Computed values

## aqueous reaction with reactants H₂O and Ti(OH)₃(OSiF₃) and products SiF₃(OH) and Ti(OH)₄, in pure water, 1 M undissociated molecules, continuum solvation only
PBE0-D3(BJ)/SMD//B3LYP-D4 results
remark: checked against only a few measurements
G(products) − G(reactants) at 25 °C: 17.5 kJ mol⁻¹

## formation of P(O)(OH)₂(OSiH(CH₃)₂) and SiH₃(OH) from SiH(CH₃)₂(OSiH₃) and H₃PO₄ in water, in pure water, 1 M undissociated molecules, continuum solvation only
r²SCAN-D4/SMD//B3LYP-D4 results
remark: checked against only a few measurements
G(products) − G(reactants) at 25 °C: 4.4 kJ mol⁻¹

## formation of Si(OH)₂(CH₂NH₂)(OP(O)(OH)₂) and SiH₃(OH) from Si(OH)₂(OSiH₃)(CH₂NH₂) and H₃PO₄ in water, in pure water, 1 M undissociated molecules, continuum solvation only
PBE0-D3(BJ)/SMD//B3LYP-D4 results
remark: checked against only a few measurements
G(products) − G(reactants) at 25 °C: -57.8 kJ mol⁻¹

## the aqueous reaction HOCl + H16Si10 (SMILES [SiH2]1[SiH]2[SiH2][SiH]3[SiH2][SiH]1[SiH2][SiH]([SiH2]2)[SiH2]3) → HCl + H16OSi10 (SMILES O[Si]12[SiH2][SiH]3[SiH2][SiH]([SiH2][SiH]([SiH2]3)[SiH2]1)[SiH2]2), undissociated molecules at 1 mol/L in pure water, no explicit solvent
PBE0-D3(BJ)/SMD//B3LYP-D4 results
remark: checked against only a few measurements
G(products) − G(reactants) at 25 °C: -305.6 kJ mol⁻¹

## aqueous reaction with reactants NH₂OH and SiH₃(GeH₃) and products SiH₃(ONH₂) and GeH₄, in pure water, 1 M undissociated molecules, continuum solvation only
r²SCAN-D4/SMD//B3LYP-D4 results
remark: checked against only a few measurements
G(products) − G(reactants) at 25 °C: -53.8 kJ mol⁻¹

## the aqueous reaction SiF3(Ge(SiH3)3) + H2O → SiF3(OH) + GeH(SiH3)3, undissociated molecules at 1 mol/L in pure water, no explicit solvent
LC-ωPBE-D3(BJ)/SMD//B3LYP-D4 results
remark: checked against only a few measurements
G(products) − G(reactants) at 25 °C: -82.8 kJ mol⁻¹

## aqueous reaction with reactants HOCl and SiH₂(OH)(SiH₃) and products HCl and SiH₂(OH)(OSiH₃), in pure water, 1 M undissociated molecules, continuum solvation only
DLPNO-CCSD(T)/CBS//B3LYP-D4 plus ωB97M-V/SMD solvation results
remark: checked against only a few measurements
G(products) − G(reactants) at 25 °C: -456.2 kJ mol⁻¹

## aqueous-phase reaction between NH₃ and Ta(O)(OH)₂(OTa(O)(OH)₂) producing Ta(O)(OH)₂(NH₂) and Ta(O)(OH)₃, in pure water, 1 M undissociated molecules, continuum solvation only
PBE0-D3(BJ)/SMD//B3LYP-D4 results
remark: checked against only a few measurements
G(products) − G(reactants) at 25 °C: 56.1 kJ mol⁻¹

## aqueous reaction H2O2 + H10O7Si5 (SMILES O[Si]1(O)O[SiH2]O[SiH2]O[SiH2]O[SiH2]O1) → Si(OH)2(OOH)(OSiH2OSiH2OSiH2OSiH2OH), in pure water, 1 M undissociated molecules, continuum solvation only
LC-ωPBE-D3(BJ)/SMD//B3LYP-D4 results
remark: checked against only a few measurements
G(products) − G(reactants) at 25 °C: 53.0 kJ mol⁻¹

## HF(aq) + Al(OH)₂(NHAlF(OH)(H₂O))(H₂O)(aq) → Al(OH)₂(NH₂)(H₂O)(aq) + AlF₂(OH)(H₂O)(aq), in pure water, 1 M undissociated molecules, continuum solvation only
ωB97M-V/SMD//B3LYP-D4 results
remark: checked against only a few measurements; the continuum hydrates HF too weakly
G(products) − G(reactants) at 25 °C: -88.9 kJ mol⁻¹
ΔE_elec of reaction: -75.1 kJ mol⁻¹

## aqueous reaction between HOCl and the [SiH₂(OH)(BH₃)]⁻ anion yielding HCl and [SiH₂(OH)(OBH₃)]⁻, in pure water, 1 M undissociated molecules, continuum solvation only
r²SCAN-D4/SMD//B3LYP-D4 results
remark: checked against only a few measurements; continuum solvation is poor at so high a charge
G(products) − G(reactants) at 25 °C: -386.9 kJ mol⁻¹

## aqueous reaction with reactants Si(CH₃)₂(OSiH₃)(CH₂CH₂CF₃) and H₂O and products Si(OH)(CH₃)₂(CH₂CH₂CF₃) and SiH₃(OH), in pure water, 1 M undissociated molecules, continuum solvation only
ωB97M-V/SMD//B3LYP-D4 results
remark: checked against only a few measurements
G(products) − G(reactants) at 25 °C: 9.0 kJ mol⁻¹
ΔE_elec of reaction: 23.0 kJ mol⁻¹

## the aqueous reaction SiF3(CH2F) + H2O → CH3F + SiF3(OH), undissociated molecules at 1 mol/L in pure water, no explicit solvent
ωB97M-V/C-PCM//B3LYP-D4 results
remark: checked against only a few measurements
G(products) − G(reactants) at 25 °C: -129.6 kJ mol⁻¹

## the aqueous reaction HOCl + SiH(OH)(SiH3)2 → HCl + SiH(OH)(SiH3)(OSiH3), undissociated molecules at 1 mol/L in pure water, no explicit solvent
ωB97M-V/SMD//B3LYP-D4 results
remark: checked against only a few measurements
G(products) − G(reactants) at 25 °C: -442.6 kJ mol⁻¹
ΔE_elec of reaction: -449.9 kJ mol⁻¹

## the aqueous reaction H2O + H10Si5 (SMILES [SiH2]1[SiH2][SiH2][SiH2][SiH2]1) → SiH2(OH)(SiH2SiH2SiH2SiH3), undissociated molecules at 1 mol/L in pure water, no explicit solvent
ωB97M-V/SMD//B3LYP-D4 results
remark: checked against only a few measurements
G(products) − G(reactants) at 25 °C: -53.0 kJ mol⁻¹
ΔE_elec of reaction: -76.7 kJ mol⁻¹

## aqueous reaction with reactants SiF₃(SbH₂) and H₂O and products SiF₃(OH) and SbH₃, in pure water, 1 M undissociated molecules, continuum solvation only
ωB97M-V/SMD//B3LYP-D4 results
remark: checked against only a few measurements
G(products) − G(reactants) at 25 °C: -83.3 kJ mol⁻¹
ΔE_elec of reaction: -66.1 kJ mol⁻¹